WN(10-10)/tetragonal GeO2(100) interface
functional: r2SCAN+rVV10
remark: this method failed a lab check: work of separation
ideal work of separation (W_sep): 1.36 J/m^2